First-principles data

Calculations on Be4Sn4P4Bi3Sb (space group P1, No. 1) with DFT-HSE06 yield an excess enthalpy over a mechanical mixture of Cc BeSnPBi and Cc BeSnPSb of 1.111 meV atom⁻¹.